DFT results

crystal  space group  method  calculated bandgap energy [eV]
PbAl2HfO6  Amm2  CAM-B3LYP  7.84